DFT results

gas-phase reaction Pt(CH2CHCH2)2 + CH3SH → Pt(CH2CHCH2)(CH3S) + CH3CHCH2 | ωB97X-D3(BJ) | r(Pt–S) for the bond formed in the first product: 2.21 angstrom | Mayer bond order of the first product's new platinum–sulfur bond: 1.20 | partial atomic charge (Hirshfeld) on Pt in product 1: 0.18 e | newly formed H–C bond distance in product 2: 1.10 angstrom | Mayer bond order of the second product's new hydrogen–carbon bond: 0.96